Simulation summary

We ran DFT-r2SCAN on BAs (F-43m) (in shear on (111) along [-1-12], other stresses relaxed) and found that its true shear stress (at 21% shear strain) is 27.5 GPa, its true shear stress (at 24.5% shear strain) is 29.8 GPa, its true shear stress (at 25.8% shear strain) is 30.1 GPa, its true shear stress (at 28% shear strain) is 29.5 GPa and its true shear stress (at 31.5% shear strain) is 23.3 GPa. When W (Im-3m, no. 229) (pure shear stress on the (001) plane in the [100] direction) is calculated with DFT-r2SCAN, the true shear stress (at 1.4% shear strain) is 2.20 GPa, the true shear stress (at 3.5% shear strain) is 5.36 GPa, the true shear stress (at 7% shear strain) is 10.9 GPa, the true shear stress (at 10.5% shear strain) is 16.1 GPa, the true shear stress (at 14% shear strain) is 21.1 GPa and the true shear stress (at 17.5% shear strain) is 25.2 GPa. When AlN (P63mc) (wurtzite structure, in shear on (0001) along [2-1-10], other stresses relaxed) is calculated with DFT-r2SCAN, the true shear stress (at 21% shear strain) is 19.5 GPa, the true shear stress (at 24.5% shear strain) is 20.4 GPa, the true shear stress (at 26.1% shear strain) is 20.5 GPa, the true shear stress (at 28% shear strain) is 20.4 GPa and the true shear stress (at 31.5% shear strain) is 19.1 GPa. When LiTaO3 (R3c, no. 161) (structure type LiNbO3, shear plane (01-12), shear direction [0-111], other σij = 0) is calculated with DFT-r2SCAN, the true shear stress (at 1.4% shear strain) is 1.26 GPa, the true shear stress (at 3.5% shear strain) is 3.14 GPa, the true shear stress (at 7% shear strain) is 6.35 GPa, the true shear stress (at 10.5% shear strain) is 9.54 GPa, the true shear stress (at 14% shear strain) is 12.4 GPa and the true shear stress (at 17.5% shear strain) is 13.9 GPa.